[r2SCAN] hexagonal GdAgSi (space group P-62m): lowest optical-branch frequency at the BZ center (negative for an imaginary mode) = 83.51 cm^-1
[PET-OMat-S (machine-learned potential)] monoclinic Sc6Se5 (space group C2/m): lowest optical-branch frequency at the BZ center (negative for an imaginary mode) = 62.97 cm^-1
[PBEsol] orthorhombic RhCoCuAl3 (space group Amm2): lowest optical-branch frequency at the BZ center (negative for an imaginary mode) = 85.86 cm^-1
[CHGNet 0.3.0 (machine-learned potential)] rhombohedral MnHfF6 (space group R-3): lowest optical-branch frequency at the BZ center (negative for an imaginary mode) = 46.85 cm^-1
[PET-OMAD-S (machine-learned potential)] tetragonal MgHfZrPd (space group P4mm): lowest optical-branch frequency at the BZ center (negative for an imaginary mode) = 118.2 cm^-1
[SevenNet-0 (machine-learned potential)] orthorhombic MnFe5Al6 (space group Cmmm): lowest optical-branch frequency at the BZ center (negative for an imaginary mode) = 92.33 cm^-1
[PBEsol] TlTaF6 (space group R-3m): lowest optical-branch frequency at the BZ center (negative for an imaginary mode) = -29.23 cm^-1, one-third of the trace of the high-frequency dielectric tensor = 2.540, orientationally averaged refractive index in the long-wavelength limit = 1.594, signed birefringence (n_ε − n_ω) = 0.030
[PBEsol] hexagonal TiPd2In (space group P63/mmc): lowest optical-branch frequency at the BZ center (negative for an imaginary mode) = 59.06 cm^-1
[PBEsol] RbAgS3 (space group C2/c): lowest optical-branch frequency at the BZ center (negative for an imaginary mode) = 33.50 cm^-1
[PBEsol] monoclinic GaAl2P2Sb (space group Cm): lowest optical-branch frequency at the BZ center (negative for an imaginary mode) = 73.34 cm^-1
[PBEsol] TiRh2Sn (space group I4/mmm): lowest optical-branch frequency at the BZ center (negative for an imaginary mode) = 126.0 cm^-1
[SevenNet-0 (machine-learned potential)] hexagonal Nb4AlC2As (space group P-6m2): lowest optical-branch frequency at the BZ center (negative for an imaginary mode) = 62.55 cm^-1